Simulation summary

r2SCAN meta-GGA run on antifluorite Rb2O finished: net magnetization = 0.0 μ_B/atom
r2SCAN+rVV10 run on ZrTaV2Se6 (P2_1/m, monoclinic) finished: net magnetization = 0.0 μ_B/atom
r2SCAN+rVV10 run on GaCl2F (Cmc2_1, orthorhombic) finished: net magnetization = 0.0 μ_B/atom
r2SCAN meta-GGA run on YCo3Ag3 (P4/nmm, tetragonal) finished: net magnetization = 0.8 μ_B/atom
r2SCAN meta-GGA run on Fe3ReO8 (C2, monoclinic) finished: net magnetization = 0.0 μ_B/atom
DFT (PBEsol) run on zinc blende FeN (F-43m, cubic) finished: net magnetization = 0.0 μ_B/atom
r2SCAN+rVV10 run on Br3F5 (Cm, monoclinic) finished: net magnetization = 0.0 μ_B/atom
r2SCAN meta-GGA run on GaZr3N5 (P2/m, monoclinic) finished: net magnetization = 0.0 μ_B/atom